Calculated properties

[transition-state theory on rev-vdW-DF2//r2SCAN+rVV10] OCH3-covered SiO2(101) in the α-cristobalite phase with an areal density of 4.9 OCH3/nm², reaction OMe* + aniline → NHPh* + MeOH, 1.63 nm² cell, gas at 10 Pa (remark: this method missed its lab check on sticking probabilities): Arrhenius activation energy of the reaction from the adsorbed state (250 °C) = 1.86 eV, log10 of the rate constant of the reaction from the adsorbed state in s⁻¹ (250 °C) = -7.4, log10 of the reverse rate constant in s⁻¹ (250 °C) = -1.9, log10 of the reaction probability per collision (250 °C) = -19.9